DFT results

Sr2Mg3CdIn2Sn2 (C2); vdW-DF-cx (remark: doubtful: it includes the strain energy of another functional's geometry); alloy formation enthalpy from the I4mm parent compounds SrMg$_2$InSn and SrCd$_2$InSn -5.932 meV per atom